First-principles data

| Formula | Space group | Case | Functional | Shortest Mg–Sb separation, defect charge 0 [angstrom] | off-center displacement of Mg (charge state 0) [angstrom] |
|---|---|---|---|---|---|
| AlSb | F-43m | Mg on Al's site | HSE06 hybrid DFT | 2.73 | 0.03 |